compound	space group	system	functional	remark	ΔE_sub [eV]
monoclinic C₆Ge₅Si₃	Cm, No. 8	P_Ge center (site 4 of 5), 1 out of 15	PBEsol	-	0.27
monoclinic Cu₂HgS₂Se₂Sn	C2, No. 5	Cl_S center, 1 out of 8	r2SCAN	-	0.25
α-Ga2O3	R-3c	Nb substituting for Ga, 1 in 16	r2SCAN	-	0.76
trigonal AlAsGaSb	P3m1, No. 156	Se_Sb center (next to 4 Ga), 1 out of 9	r2SCAN	doubtful	0.04
Ti2Ru5Al3	P-1	Cd substituting for Al (site 1 of 2), 1 in 9	PET-OMat-S (machine-learned potential)	-	2.94
orthorhombic MgO₃V	Cmcm, No. 63	Ga_V center, 1 out of 6	PBEsol	-	2.08
monoclinic Cd₂Hg₂SSe₃	Pm, No. 6	Cl_Se center (site 1 of 3), 1 out of 12	HSE06	doubtful: it includes the strain energy of another functional's geometry	0.28
monoclinic AgAs₂	P2₁/c, No. 14	Cd_Ag center, 1 out of 8	r2SCAN-L	doubtful: it includes the strain energy of another functional's geometry	0.09
tetragonal LaOPTi	P4/nmm, No. 129	Zr_La center, 1 out of 8	AM05	doubtful: it includes the strain energy of another functional's geometry	1.08
trigonal Mn₃Ni₈Sc	P3m1, No. 156	Zn_Ni center (site 1 of 4), 1 out of 24	PBEsol	-	-0.14
delta-Al₃Pd₂	-	Sn_Pd center, 1 out of 18	SevenNet-l3i5 (machine-learned potential)	-	2.82
ferroelectric LiTaO3	R3c	Nb substituting for Li, 1 in 8	vdW-DF2	doubtful: it includes the strain energy of another functional's geometry	3.74
WN	P63mc	Bi substituting for W (site 2 of 2), 1 in 16	PET-OMAD-S (machine-learned potential)	-	5.73
scandium aluminate perovskite	-	Ba_Sc center, 1 out of 8	LDA	doubtful: it includes the strain energy of another functional's geometry	6.61
trigonal GePt₂	P31m, No. 157	Ni_Pt center (11-fold site), 1 out of 18	PBEsol	-	0.23
tetragonal FeGa₃ (iron trigallide)	P4₂/mnm, No. 136	In_Ga center (3-fold site), 1 out of 24	r2SCAN+rVV10	-	0.53
SrNi2ZnF8	Cmmm	S substituting for F (next to 2 Ni and 1 Zn), 1 in 32	r2SCAN	-	4.00
rhombohedral CsS₂Sc	R3m, No. 160	N_S center (site 2 of 2), 1 out of 14	MACE-MPA-0 (machine-learned potential)	-	2.43
monoclinic Hg₆SSe₅	C2, No. 5	Sb_Se center (site 2 of 3), 1 out of 15	r2SCAN+D3(BJ)	-	1.33
trigonal PtTe₄Ti	P3̄m1, No. 164	Bi_Pt center, 1 out of 4	rVV10	-	1.87
rock-salt tin selenide	Fm3̄m, No. 225	Lu_Sn center, 1 out of 16	rev-vdW-DF2	doubtful	-2.48
tetragonal As₂La₂O₂PdZn	P4̄m2, No. 115	Sn_As center, 1 out of 8	r2SCAN+rVV10+SOC	-	0.59
S₃TeW₂	-	vanadium atom occupying a W lattice site (next to 5 S and 1 Te) in a sheet, 1 out of 12	r2SCAN	-	-0.25
triclinic AsIn₃Te₄Zn	P1, No. 1	Cd_Zn center, 1 out of 4	LDA	doubtful: it includes the strain energy of another functional's geometry	0.12